We ran r2SCAN meta-GGA on Ca3MoP3 (space group R-3) and found that its atomic volume is 25.5 A^3/atom.
We ran r2SCAN+U on Li3MnBr2Cl3 (space group Pm) (remark: the magnetic order is undecided) and found that its magnetic moment is 0.56 μ_B/atom.
When Nb3W (space group Pm-3n) is calculated with r2SCAN meta-GGA, the density ρ is 10.81 g/cm^3, the energy above the convex hull of competing phases is 97 meV per atom, the cohesive energy (E_coh) is 6.74 eV per atom and the density of states at the Fermi level is 1.27 per eV per atom.
We ran r2SCAN+U+rVV10 on Ca4CoO5 (space group I4/m) and found that its magnetic moment is 0.00 μ_B/atom.
When CsBi (space group P4_1) is calculated with DFT (PBE), the magnetic moment is 0.00 μ_B/atom.
We ran r2SCAN+rVV10 on carbon tet (space group I-42m) and found that its E_form is -0.31 eV per atom.
When sodium metaantimonite (space group C2/c) is calculated with r2SCANh, the theoretical lowest direct bandgap is 2.46 eV, the theoretical E_gap with SO coupling is 2.40 eV, the density ρ is 4.76 g/cm^3 and the energy above the convex hull of competing phases is 18 meV per atom.
When YMgCu (space group P-62m) is calculated with DFT (PBE), the density ρ is 4.55 g/cm^3, the energy above the convex hull of competing phases is -2 meV per atom, the cohesive energy (E_coh) is 3.30 eV per atom and the density of states at the Fermi level is 0.83 per eV per atom.
When VOsP (space group Pnma) (non-spin-polarized) is calculated with r2SCAN meta-GGA, the E_form is -0.55 eV per atom.
When LaCeSb (space group I4/mmm) is calculated with r2SCAN meta-GGA, the density ρ is 6.99 g/cm^3, the energy above the convex hull of competing phases is -37 meV per atom, the cohesive energy (E_coh) is 4.55 eV per atom and the density of states at the Fermi level is 0.77 per eV per atom.
When Li2CuNbO4 (space group Cmcm) (non-spin-polarized) is calculated with r2SCAN meta-GGA, the bulk modulus K is 54 GPa.
When MnFeO3 (space group C2) is calculated with r2SCAN+U, the magnetic moment is 0.00 μ_B/atom.
We ran DFT (PBE) on YCuGe (space group P6_3mc) and found that its magnetic moment is 0.00 μ_B/atom.
We ran r2SCAN+U on oxovanadium(IV) hydroxide (space group C2/c) and found that its atomic volume is 8.5 A^3/atom.
When stannum indium sulfide (space group R3m) is calculated with HSE06 hybrid DFT, the theoretical lowest direct bandgap is 1.31 eV, the density ρ is 4.49 g/cm^3 and the energy above the convex hull of competing phases is 16 meV per atom. As measured, In4SnS8 (cubic, Fd-3m) has an optical gap of 2.08 eV (powder, 298 K, diffuse reflectance Tauc plot).
We ran DFT (PBE) on SrBe2P2 (space group I4/mmm) and found that its density ρ is 3.31 g/cm^3, its energy above the convex hull of competing phases is -156 meV per atom and its cohesive energy (E_coh) is 3.93 eV per atom.
When BaPo2 (space group I4/mcm) is calculated with r2SCAN+rVV10, the E_form is -1.23 eV per atom.
When Sm7Hg6Si2 (space group Cmmm) is calculated with DFT (PBEsol), the energy to promote an f electron to empty band states (Hubbard-I limit) is 5.5 eV.
We ran DFT (PBE) on Ce2MoTcSi2 (space group P-4m2) and found that its density ρ is 7.04 g/cm^3, its energy above the convex hull of competing phases is 76 meV per atom, its cohesive energy (E_coh) is 5.62 eV per atom and its density of states at the Fermi level is 1.92 per eV per atom.
When verbeekite (palladium diselenide) is calculated with r2SCAN+rVV10, the magnetic moment is 0.00 μ_B/atom.
We ran HSEsol on Cs2LaInI6 (space group Fm-3m) and found that its theoretical electronic band gap is 2.90 eV.
We ran r2SCAN+U on MgMn2Cl6 (space group P4_2/mnm) and found that its density ρ is 2.83 g/cm^3 and its energy above the convex hull of competing phases is 21 meV per atom.
We ran r2SCAN+rVV10 on CuZn2AlPo4 (space group I-42m) and found that its density ρ is 7.17 g/cm^3, its energy above the convex hull of competing phases is 48 meV per atom and its cohesive energy (E_coh) is 2.82 eV per atom.
When NaPb3Se4 (space group Pm-3m) is calculated with r2SCAN meta-GGA, the density ρ is 7.23 g/cm^3, the energy above the convex hull of competing phases is 38 meV per atom, the cohesive energy (E_coh) is 3.17 eV per atom and the density of states at the Fermi level is 0.53 per eV per atom.
We ran r2SCAN meta-GGA on Li5Cd2Pb2 (space group P-3m1) and found that its density ρ is 6.33 g/cm^3, its cohesive energy (E_coh) is 2.05 eV per atom and its density of states at the Fermi level is 0.19 per eV per atom.
When Ti2SiO5 (space group I4_1/amd) (gap: HSE06, wavelength: 589, thickness: 500) is calculated with r2SCAN with independent particles and HSE06's gap, at long wavelengths, the independent-particle refractive index in the long-wavelength limit is 2.21 and the independent-particle birefringence Δn in the long-wavelength limit is 0.299.
We ran optB86b-vdW on PaSe2Br (space group P2_1/m) and found that its E_form is -1.36 eV per atom.
We ran r2SCAN meta-GGA on Cs5MnO4 (space group P-1) and found that its atomic volume is 26.6 A^3/atom.
We ran r2SCAN meta-GGA on FeNiP4 (space group P2_1) and found that its E_form is -0.41 eV per atom.
We ran a test of r2SCAN+U's magnetic order (no splitting calculated) on double perovskite Ca2CoWO6 and found that its mean altermagnetic spin-splitting energy calculated with the HSE06 hybrid functional is 0.000 eV.
We ran DFT (PBEsol) on Pd3Pb2S2 (space group R-3m) and found that its density ρ is 9.41 g/cm^3 and its density of states at the Fermi level is 0.30 per eV per atom. In the lab, Pd3Pb2S2 (laflammeite, monoclinic) shows a density of 9.41 g/cm³ (natural mineral, calculated from X-ray cell).
When Fr2Sr2BiAs (space group Pmma) is calculated with r2SCAN+rVV10, the E_form is -0.93 eV per atom.